Calculated properties

With PBEsol, we obtain for TaPd5 (Cmmm) (+2.4% (010) biaxial strain, out-of-plane dimension fixed) a DOS within ~0.2 eV of EF of 0.538 states/eV per atom, an E(ε) − E(0) of 23.29 meV/atom and a mean in-plane stress σ∥ (positive = tensile) of 9.835 GPa.

Calculations on HfFeGa5 (P4/mmm) (-1.2% [100] uniaxial strain) with AM05 yield a DOS within ~0.2 eV of EF of 0.369 states/eV per atom.